DFT-r2SCAN predicts that NiAl in Pm-3m (in shear on (123) along [-1-11], other stresses relaxed) (remark: not checked against measurements) has a γ_eng at τ_peak of 36.8 %.
DFT-r2SCAN gives HfN in Fm-3m, #225 (under (001)[110] shear, all other stress components relaxed) (remark: not checked against measurements) a γ_eng at τ_peak of 28 %.
DFT-r2SCAN predicts that MoSi2 in I4/mmm, #139 (C11b-type, sheared along [100] on the (001) plane, remaining stresses relaxed to zero) (remark: not checked against measurements) has a γ_eng at τ_peak of 23.9 %.
DFT-r2SCAN predicts that MgO in Fm-3m, #225 (under (110)[001] shear, all other stress components relaxed) (remark: not checked against measurements; in r2SCAN an instability sets in before the peak) has a γ_eng at τ_peak of 33.8 %.
DFT-r2SCAN gives NbN in Fm-3m, #225 (under (111)[11-2] shear, all other stress components relaxed) (remark: not checked against measurements; in r2SCAN the structure is unstable, or nearly so, even before it's strained; earlier instabilities weren't tested) a γ_eng at τ_peak of 9.4 %.
DFT-PBEsol predicts that Ta in Im-3m (in shear on (123) along [11-1], other stresses relaxed) (remark: not checked against measurements; the functionals may not fail in the same way) has a γ_eng at τ_peak of 23.6 %.
RPBE predicts that Si3N4 in P63/m (β-Si3N4-type structure, in shear on (01-10) along [2-1-10], other stresses relaxed) (remark: not checked against measurements) has a γ_eng at τ_peak of 19.2 %.
DFT-PBEsol gives AlAs in F-43m, #216 (under (111)[11-2] shear, all other stress components relaxed) (remark: not checked against measurements; another distortion may set in much earlier) a γ_eng at τ_peak of 31.5 %.
DFT-r2SCAN gives SrTiO3 in Pm-3m, #221 (cubic perovskite lattice, sheared along [001] on the (110) plane, other strains unconstrained) (remark: not checked against measurements; in r2SCAN the structure is unstable, or nearly so, even before it's strained; another distortion may set in much earlier; earlier instabilities weren't tested) a γ_eng at τ_peak of 42 %.
DFT-r2SCAN predicts that Rh in Fm-3m, #225 (under (001)[100] shear, all other stress components relaxed) (remark: not checked against measurements) has a γ_eng at τ_peak of 14 %.
DFT-r2SCAN gives Ge in Fd-3m, #227 (under (111)[11-2] shear, all other stress components relaxed) (remark: not checked against measurements) a γ_eng at τ_peak of 31.5 %.
r2SCAN+rVV10 gives C in P63/mmc (graphitic structure, in shear on (0001) along [2-1-10], other stresses relaxed) (remark: not checked against measurements; so low a stress is rough, and there may be a later peak) a γ_eng at τ_peak of 10.5 %.
RPBE gives CaF2 in Fm-3m, #225 (fluorite, sheared on the (001) plane in the [100] direction, all other stresses relaxed to zero) (remark: not checked against measurements; in r2SCAN an instability sets in before the peak) a γ_eng at τ_peak of 42 %.
DFT-r2SCAN gives WSi2 in I4/mmm, #139 (C11b-type, sheared along [110] on the (001) plane, remaining stresses relaxed to zero) (remark: not checked against measurements) a γ_eng at τ_peak of 28 %.
DFT-r2SCAN gives ZnO in P6_3mc, #186 (wurtzite phase, under pure shear stress on the (11-22) plane in the [-1-123] direction) (remark: not checked against measurements) a γ_eng at τ_peak of 24.5 %.
DFT-PBEsol predicts that W in Im-3m, #229 (under (123)[-1-11] shear, all other stress components relaxed) (remark: not checked against measurements) has a γ_eng at τ_peak of 17.5 %.